Computed values

formula, space group, system, functional, result
HfSTe, P2/m, -, RPA@r2SCAN, relative total energy (R3̄m phase taken as zero) -2.54 meV atom⁻¹
NiAg2CuIn2, P3m1, -1.5% biaxial strain in the (0001) plane, r²SCAN, average volume per atom 16.2 A^3/atom